DFT results

When a (0001)-oriented surface of yttrium iron antimonide Y6FeSb2 (P-62m, #189) is calculated with r2SCAN, the surface energy per unit area is 1.12 J/m2.

When a (310)-oriented surface of scandium bismuth telluride Sc5Bi4Te (I4/m, #87) is calculated with r²SCAN+rVV10, the surface energy per unit area is 0.62 J/m2.

We ran r2SCAN on a (010)-oriented surface of Mg6Ag3Cd intermetallic (P21/m, #11) and found that its surface energy per unit area is 0.83 J/m2.

When the (010) surface of FeGa11Se30 (P1) is calculated with r²SCAN+rVV10, the surface energy per unit area is 0.16 J/m2.

We ran r2SCAN on the (001) surface of NbAs (I41md) and found that its surface energy per unit area is 2.11 J/m2.

We ran r2SCAN on the (210) surface of A15 Mo3Ga (Pm-3n) and found that its surface energy per unit area is 2.89 J/m2.

We ran r2SCAN on a (10-13)-oriented surface of TiIrZn intermetallic (P63/mmc, #194) and found that its surface energy per unit area is 1.72 J/m2.

When a (110)-oriented surface of zinc gallium aluminum oxide ZnGaAlO4 (Imma, #74) (differently terminated) is calculated with r2SCAN (remark: may be polar), the surface energy per unit area is 2.04 J/m2.

When a (103)-oriented surface of platinum selenide PtSe (P42/mmc, #131) is calculated with r²SCAN+rVV10 (remark: may be polar), the surface energy per unit area is 1.11 J/m2.

We ran r2SCAN on the (11-26) surface of Bi3O3S (R-3) and found that its surface energy per unit area is 0.27 J/m2.

We ran r2SCAN on ScB3O6 (010) (Ibam, #72) and found that its surface energy per unit area is 0.54 J/m2.

We ran r2SCAN on a (01-18)-oriented surface of nickel gallium germanide Ni2GaGe3 (R3m, #160) (treated as non-magnetic) and found that its surface energy per unit area is 1.07 J/m2.